{"formula": "H-terminated Si(001)-(2×1) with rebonded SB steps", "case": "reaction BH3(g) + H* → BH2* + H2(g) (exchange with a surface group; the two bonds swap partners) at a surface Si atom that is rebonded to a step, 4.73 nm² simulation cell", "xc": "ωB97M-V//r2SCAN+rVV10 with a CCSD(T) cluster correction", "remark": "not checked against measurements; a higher saddle may lie on the way; other bonds change too; the saddle covers only a later part of the step", "barrier for the back reaction of the adsorbed products [eV]": 0.58}